Task: estimate the ωB97M-V//r2SCAN+rVV10 result for the reaction O-[C3H9Si]* + HfCp2Cl2 → O-Hf(C5H5)2Cl* + [C3H9Si]Cl (HfCp2Cl2 = dichlorobis(cyclopentadienyl)hafnium) at a full inhibitor layer of (dimethylamino)trimethylsilane (bound by SiMe3(NMe2) + H* → SiC3H9* + C2H7N; 2.5 per nm²) on amorphous HfO2 with 6.7 OH per nm² (1.19 nm² cell) (remark: not checked against measurements; a higher saddle may lie on the way; an unconfirmed saddle; one patch of a glass that a learned potential made).
Answer: energy of the transition state with respect to the separated reactants 2.43 eV and activation energy from the adsorbed state 3.38 eV